Simulation summary

| compound | system | method | remark | net Bader charge of the rhodium atom in the ground state [e] | Q_Bader of Rh (final state, incl. core-hole charge) [e] | initial-state ΔBE(Rh 3d5/2) range across like atoms (max − min) [eV] |
|---|---|---|---|---|---|---|
| bare Rh(111) | surface Rh atom (bonded to 9 Rh, and to I and Ti of the adsorbate; 0.1 Å above the adsorbate-free surface's top heavy atom; one of 4 alike) beside intact adsorbed TiI4, coverage 1.01 per nm² | r2SCAN on r2SCAN+rVV10 geometries | partly dissociated, with a bond stretched by over 18%; at best metastable, as a reacted form is lower | -0.15 | -0.23 | 0.20 |